Computed values

[r2SCAN+rVV10] Ba2CdZnO2Te2 in P3m1: electron effective mass for density of states calculations = 0.23 m_e, effective density of states in the conduction band at 300 K = 2.7e+18 cm⁻³, energy separation to the next conduction band = 0.32 eV, hole mass = 0.79 m_e, DOS effective mass m*_DOS (holes) = 1.8 m_e, effective density of states in the valence band at 300 K = 6.2e+19 cm⁻³
[r2SCAN+rVV10] UHI2 in #160: electron effective mass for density of states calculations = 1.1 m_e, effective density of states in the conduction band at 300 K = 3e+19 cm⁻³, ΔE to next CB (same spin) = 0.20 eV, hole mass = 8.5 m_e, DOS effective mass m*_DOS (holes) = 11 m_e, effective density of states in the valence band at 300 K = 9.4e+20 cm⁻³
[r2SCAN+U] SnMo5O8 in #14: electron effective mass for density of states calculations = 11 m_e, effective density of states in the conduction band at 300 K = 8.6e+20 cm⁻³, ΔE to next CB (same spin) = 0.00 eV, hole mass = 8.6 m_e, DOS effective mass m*_DOS (holes) = 10 m_e, effective density of states in the valence band at 300 K = 8.1e+20 cm⁻³
[DFT (r2SCAN)] TlBi4F13 in #82: electron effective mass for density of states calculations = 8.3 m_e, effective density of states in the conduction band at 300 K = 6e+20 cm⁻³, energy separation to the next conduction band = 0.16 eV, hole mass = 23 m_e, DOS effective mass m*_DOS (holes) = 15 m_e, effective density of states in the valence band at 300 K = 1.4e+21 cm⁻³
[DFT (r2SCAN)] AuTaS3 in #62: electron effective mass for density of states calculations = 2.4 m_e, effective density of states in the conduction band at 300 K = 9.2e+19 cm⁻³, energy separation to the next conduction band = 0.00 eV, hole mass = 1.5 m_e, DOS effective mass m*_DOS (holes) = 2.3 m_e, effective density of states in the valence band at 300 K = 8.8e+19 cm⁻³
[r2SCAN+rVV10] Ra2Cu2NpSe5 in #12: electron effective mass for density of states calculations = 7.3 m_e, effective density of states in the conduction band at 300 K = 5e+20 cm⁻³, ΔE to next CB (same spin) = 0.04 eV, hole mass = 1.2 m_e, DOS effective mass m*_DOS (holes) = 1.5 m_e, effective density of states in the valence band at 300 K = 4.8e+19 cm⁻³
[DFT (r2SCAN)] Cs3B3O4(OH)4·2H2O in Cmc21: electron effective mass for density of states calculations = 0.52 m_e, effective density of states in the conduction band at 300 K = 9.5e+18 cm⁻³, energy separation to the next conduction band = 0.91 eV, hole mass = 6.6 m_e, DOS effective mass m*_DOS (holes) = 6.1 m_e, effective density of states in the valence band at 300 K = 3.8e+20 cm⁻³
[DFT (r2SCAN)] BiZrNbO6 in #163: electron effective mass for density of states calculations = 2.1 m_e, effective density of states in the conduction band at 300 K = 7.4e+19 cm⁻³, energy separation to the next conduction band = 0.34 eV, hole mass = 0.60 m_e, DOS effective mass m*_DOS (holes) = 0.58 m_e, effective density of states in the valence band at 300 K = 1.1e+19 cm⁻³
[DFT (r2SCAN)] barium carbonate (BaCO3) in #12: electron effective mass for density of states calculations = 0.93 m_e, effective density of states in the conduction band at 300 K = 2.2e+19 cm⁻³, energy separation to the next conduction band = 0.76 eV, hole mass = 3.4 m_e, DOS effective mass m*_DOS (holes) = 6.9 m_e, effective density of states in the valence band at 300 K = 4.5e+20 cm⁻³
[DFT (r2SCAN)] K3RhO4 in #2: electron effective mass for density of states calculations = 7.8 m_e, effective density of states in the conduction band at 300 K = 5.5e+20 cm⁻³, energy separation to the next conduction band = 0.09 eV, hole mass = 6.8 m_e, DOS effective mass m*_DOS (holes) = 8.0 m_e, effective density of states in the valence band at 300 K = 5.7e+20 cm⁻³
[r2SCAN+rVV10] SrYAuTeSe2 in #63: electron effective mass for density of states calculations = 1.4 m_e, effective density of states in the conduction band at 300 K = 4e+19 cm⁻³, energy separation to the next conduction band = 0.00 eV, hole mass = 0.51 m_e, DOS effective mass m*_DOS (holes) = 1.0 m_e, effective density of states in the valence band at 300 K = 2.5e+19 cm⁻³
[DFT (r2SCAN)] KYb2F7 in #65: electron effective mass for density of states calculations = 25 m_e, effective density of states in the conduction band at 300 K = 3.1e+21 cm⁻³, ΔE to next CB (same spin) = 0.00 eV, energy separation to the opposite-spin conduction band minimum = 4.58 eV, hole mass = 16 m_e, DOS effective mass m*_DOS (holes) = 7.4 m_e